HSE06 on r2SCAN geometries gives an O atom (bonded to 4 Zn; 3.51 Å from the defect) at an O vacancy holding one H (charge -1; as H on metal; the missing O was bonded to 1 Ga and 3 Zn; nearest metals Zn at 1.5 Å, Ga at 1.7 Å, Zn at 2.0 Å, Zn at 2.3 Å and Ga at 3.5 Å) in amorphous In-Ga-Zn-O (In:Ga:Zn = 1:3:6) (remark: such values missed their lab check; a learned potential made the glass; metals trap two of the electrons, and in HSE06 such forms are almost never as stable as charge +1) a quadrupole coupling C_Q of ¹⁷O of 2.10 MHz.
r2SCAN gives P substituting for Si at the coincidence interface between O-terminated α-quartz SiO2(0001) and B20 CoSi(001) (substitutional on Si (1.7 Å from the interface plane, one solute per 1.54 nm²), 8:7 commensurate cells, misorientation 0°, SiO2 strains 2.9% and 1.8%) (remark: not checked against measurements; an idealized interface, with no sites tried inside the SiO2; the partner has distorted; r2SCAN probably overstates its magnetism; the host has moments that may be an artifact; the interface was relaxed in a higher electronic state) a segregation energy from a substitutional site in bulk CoSi (negative if bound) of -0.54 eV.
transition-state theory on HSE06-D3(BJ)//r2SCAN+rVV10 gives the reaction O-SiHMe2* + NH3 → O-SiMe2(NH2)* + H2 (co-reactant's ligand exchange; following O-H* + SiH2Me2 → O-SiHMe2* + H2; the grafted Si is bonded to one O of the surface) on hydroxylated α-cristobalite SiO2(101) (single silanols, 4.9 OH/nm²) (in-plane supercell area of 1.63 nm²) (remark: r2SCAN+rVV10 missed its lab check on barriers) a log10 of the rate of crossing the barrier in s⁻¹ (from the gas at 1 Torr, per free site, 100 °C) of -8.8, a log10 of the rate of crossing the barrier in s⁻¹ (from the gas at 1 Torr, per free site, 200 °C) of -6.8, a log10 of the rate of crossing the barrier in s⁻¹ (from the gas at 1 Torr, per free site, 300 °C) of -5.6, a log10 of the rate of crossing the barrier in s⁻¹ (from the gas at 1 Torr, per free site, 400 °C) of -4.7, a log10 of the rate constant of crossing the barrier in s⁻¹ (from the adsorbed state, 100 °C) of -7.6 and a log10 of the rate constant of crossing the barrier in s⁻¹ (from the adsorbed state, 200 °C) of -3.8.
PBEsol at r2SCAN's lattice gives the complex formed by a Si-for-Y substitution and the O vacancy (SiY–VO) in cubic yttrium oxide (Ia-3, no. 206) (charge -1, C1 symmetry, local vibrational mode: the 2nd highest of 2) (remark: its lab check passed, but had no case like this) a harmonic wavenumber of 668 cm-1.
r2SCAN molecular dynamics gives the recoil ejection of Mo from the surface of clean Mo(211) surface (Mo kicked along the outward surface normal with 9.333 eV, bonded by 12 Mo-Mo bonds, 1.05 Å beneath the topmost atom, 0.97 nm² supercell, T = 0 K, single trajectory) a rise of the Mo (at 107.24 fs) of 3.52 Å, a rise of the Mo (at 132.96 fs) of 4.05 Å, a rise of the Mo (at 164.48 fs) of 4.58 Å, a rise of the Mo (at 200.41 fs) of 5.07 Å and a rise of the Mo (at 242.41 fs) of 5.56 Å.
transition-state theory with Eckart tunneling on ωB97M-V//ωB97X-D3(BJ) gives the gas-phase ligand exchange Ti(N(CH3)2)3Cp + AlCl3 → Ti(N(CH3)2)2CpCl + Al(N(CH3)2)Cl2 (remark: not checked against measurements; in ωB97M-V at 300 °C it's limited by collisions, so only an upper bound; overstated, as the saddle lies below the reactants) a log10 of the reaction probability per collision (100 °C, high-pressure limit) of 0.0, a log10 of the reaction probability per collision (200 °C, high-pressure limit) of 0.0, a log10 of the reaction probability per collision (300 °C, high-pressure limit) of 0.0 and a log10 of the reaction probability per collision (400 °C, high-pressure limit) of 0.0.
r2SCAN gives one impact of a neutral 15 eV Ar atom on reconstructed β-Si3N4(0001) surface, free of adsorbates (θ_in = 0°, aimed 0.1 Å from the topmost atom, here N, along a line 0.10 Å from N in the top level and 1.47 Å from Si 0.6 Å below the top level, surface at 0 K, at peak projectile force) (remark: not checked against measurements; one trajectory, not a mean) a potential energy (relative to the slab at rest and the projectile far away) of 5.98 eV.
PBE0-D3(BJ)//ωB97X-D3(BJ) predicts that the product complex of the gas-phase abstraction MoOCl3 + SiCl3 → MoOCl2 + SiCl4 (triplet) (remark: not checked against measurements) has an enthalpy at 298 K relative to the separated reactants of -134.1 kJ/mol.
TASK on r2SCAN geometries gives 3C-SiC (F-43m) with Pb on 1.56% of the Si sites (7.6×10²⁰ cm⁻³) (periodic array of neutral dopants, at the undoped r2SCAN lattice, no spin-orbit coupling) (remark: not checked against measurements) a band velocity relative to the undoped band's (corrected for the array's band folding, conduction band, at the level that one electron per dopant would reach) of 0.99, a spectral weight kept by the unfolded band (conduction band, at the level that one electron per dopant would reach) of 98 %, a share of the band on Pb (conduction band, at the level that one electron per dopant would reach) of 1.4 % and a share of the band on the replaced atom before doping (conduction band, at the level that one electron per dopant would reach) of 1.1 %.
HSE06 gives an Ag substitutional (AgGe) in diamond-cubic germanium (at the measured lattice, charge -2, spin 1/2, about Cs symmetry, nucleus: Ag with 4 Ge at 2.43 to 2.48 Å, part of the defect, 2.48 Å from the atom with the most spin) (remark: probably depends on the cell's size; sensitive to the k-mesh) a net spin on the atom (in its Voronoi cell) of 0.141 electrons, a net s spin on the atom (in its PAW sphere) of -0.001 electrons, a net p spin on the atom (in its PAW sphere) of 0.021 electrons and a net d spin on the atom (in its PAW sphere) of 0.042 electrons.
rev-vdW-DF2 gives SiHF2* → SiF2* + H* on Si/Ti-terminated Ti5Si3(0001) (remark: this method missed its lab check; the program warned about an electronic state) an activation barrier from the adsorbed reactant of 0.33 eV.
harmonic transition-state theory on RPBE//rev-vdW-DF2 predicts that the surface reaction CH3N_ads → CH3_ads + N_ads on single-crystal Pt(111) has a log10 of the forward rate constant in s⁻¹ (200 °C) of -5.3, a log10 of the forward rate constant in s⁻¹ (300 °C) of -2.0, a log10 of the forward rate constant in s⁻¹ (400 °C) of 0.3 and a log10 of the backward rate constant in s⁻¹ (300 °C, per site at unit coverages) of -0.2.
B3LYP-D4/C-PCM predicts that the first transition state of In-P bond scission in In(OH)2(H2O)-PH2 (cluster model of InP) by acid hydrolysis with H3O⁺ in water (1 further explicit water, etchant at 1 mol/L, hydrolysis; at this point: 2 H transfers) has a In-P distance (bond to the leaving group) of 2.526 Å and a magnitude of the imaginary frequency of 1263 cm-1.
HSE06 on r2SCAN geometries gives substitutional Fe on the Si site at the C core of the Lomer edge dislocation in silicon carbide (SiC) (F-43m, no. 216) (Burgers vector 1/2⟨110⟩, line along ⟨110⟩, glide plane (001), core structure: 5/7 ring, one defect per 12.3 Å of line) (remark: the same calculation in r2SCAN missed its lab check in Si; the crystal between the cell's cores is strongly sheared) a binding energy to the dislocation (positive if they attract, Fermi level 0.34 eV above the valence band) of 1.31 eV and a binding energy to the dislocation (positive if they attract, Fermi level 2.18 eV above the valence band) of 1.50 eV.
harmonic transition-state theory on rev-vdW-DF2 predicts that the reaction SiH2Cl2* → SiHCl2* + H* on Si-terminated MnP-type RhSi(011) (axes b < a < c) precovered with 4.4 PF3 per nm² (in-plane cell area 1.58 nm²) (remark: this method missed its lab check on clean surfaces' barriers) has a log10 of the forward rate constant in s⁻¹ (200 °C) of 6.4, a log10 of the forward rate constant in s⁻¹ (300 °C) of 7.1, a log10 of the forward rate constant in s⁻¹ (400 °C) of 7.7, a log10 of the backward rate constant in s⁻¹ (300 °C, per site at unit coverages) of 8.0 and a log10 of the reaction probability per collision from the gas (300 °C, if the layer doesn't block it) of -6.3.
r2SCAN gives a (0001) slab of molybdenum phosphide (MoP) (P-6m2, no. 187) (WC-type structure, 15.9 Å slab, cut between atomic planes 1.59 Å apart, with P outermost on one side and Mo on the other, reconstructed in a cell of 6.47 × 6.47 Å at 60°, on the side cut with P outermost, for the P atom 0.01 Å below the outermost atom) a Bader charge of -0.39 e and a shortest P-Mo distance of 2.433 Å.
r2SCAN predicts that a Ga atom (bonded to 4 O; 3.14 Å from the defect) at interstitial H (charge -1; as H on metal; nearest metals In at 1.8 Å, Ga at 2.2 Å, Zn at 2.6 Å, Zn at 2.7 Å and Ga at 2.9 Å) in amorphous In-Ga-Zn-O (In:Ga:Zn = 5:1:6) (remark: such values missed their lab check; a learned potential made the glass; usually not the lowest form at this charge; the sign means little, as η is near 1) has a quadrupole coupling C_Q of ⁷¹Ga of 22.7 MHz and a field-gradient asymmetry η of 0.97.
r2SCAN+rVV10 predicts that the reaction O-H* + Sn(tBu)(NMe2)3 → O-Sn(tBu)(NMe2)2* + HNMe2 (first ligand exchange) on hydroxylated bixbyite In2O3(111), with 3.4 bridging OH per nm² (1.78 nm² cell) has a H-N distance at the transition state (a bond that the reaction forms) of 1.36 Å, a Sn-O distance at the transition state (a bond that the reaction forms) of 2.19 Å, a O-H distance at the transition state (a bond that the reaction breaks) of 1.14 Å, a Sn-N distance at the transition state (a bond that the reaction breaks) of 2.21 Å and a lower bound on the transition state's imaginary frequency of 138 cm-1.
r2SCAN gives an In atom (bonded to 5 O; 3.96 Å from the defect) at an O vacancy holding one H (charge +1; as H on metal; the missing O was bonded to 2 In and 1 Ga; nearest metals In at 2.0 Å, Ga at 2.0 Å, In at 2.1 Å, Ga at 3.2 Å and Zn at 3.6 Å) in amorphous In-Ga-Zn-O (In:Ga:Zn = 2:1:2) (remark: not checked against measurements; a learned potential made the glass; includes a lasting rearrangement of the glass; without the cell's charged background, about 0.2 eV higher per unit of positive charge; with the core hole its sign may differ) an initial-state In 1s binding-energy shift (relative to its element's mean in the defect-free film) of -0.04 eV and an initial-state In 1s binding-energy shift (relative to the same atom without the defect) of 0.12 eV.
PBEsol on r2SCAN geometries gives one impact of a neutral 50 eV Ar atom on freestanding graphene (at normal incidence, lateral offsets 0.76 Å and 0.86 Å from two C atoms at the top, surface at 0 K, at F_max on the projectile) (remark: not checked against measurements; one trajectory, not a mean) a potential energy (relative to the slab at rest and the projectile far away) of 21.04 eV.
HSE06 predicts that interstitial H in wurtzite BeO (P63mc) (net spin 1 μB at charge 0 and 0 μB at charge -1) (remark: one charge is never the lowest (negative U); such values missed their lab check) has an emission width at 0 K (electron capture at charge 0) of 1.10 eV and an emission width at 0 K (hole capture at charge -1) of 1.07 eV.
HSE06 on r2SCAN geometries predicts that an O atom (bonded to 2 In and 2 Zn at 2.06 to 2.33 Å) in amorphous In-Ga-Zn oxide (In:Ga:Zn = 1:1:2) (defect-free, quenched sample 7) (remark: such values missed their lab check; a learned potential made the glass) has a quadrupole coupling C_Q of ¹⁷O of -2.37 MHz.
PBEsol on HSE06 geometries gives an Au-for-Al substitution (AuAl) in wurtzite aluminum nitride (P63mc, no. 186) (charge +2, spin 1, about C3v symmetry, nucleus: Au with 4 N at 2.07 to 2.10 Å, part of the defect, 2.09 Å from the atom with the most spin) (remark: transition-metal guests' couplings missed their lab check; the orbital term is left out, and may be large) an isotropic ¹⁹⁷Au hyperfine coupling a of -49.6 MHz and an axial ¹⁹⁷Au hyperfine coupling b (A∥ = a + 2b) of -12.3 MHz.
r2SCAN molecular dynamics gives the recoil ejection of ZnCl from the surface of a-InGaZnO4 dosed with 7.7 HCl per nm², starting from the bare surface (ZnCl (bridging ligands included) given a 5.208 eV kick normal to and out of the surface, 1 Zn-O, 2 Zn-Cl and 1 Cl-Zn bonds to the surface, Zn lying 0.91 Å below the top atom, 1.16 nm² lateral cell, 0 K, one MD run) (remark: may be off, as the trajectory didn't conserve energy well; a learned potential made the glass) an angle of its flight from the normal (as the ZnCl2 comes clear) of 46 degrees, a kinetic energy of its lateral motion (as the ZnCl2 comes clear) of 0.23 eV, a kinetic energy of its rotation and vibration (as the ZnCl2 comes clear) of 0.31 eV, a kinetic energy of the slab (as the ZnCl2 comes clear) of 1.17 eV and a largest displacement in the slab (as the ZnCl2 comes clear) of 1.82 Å.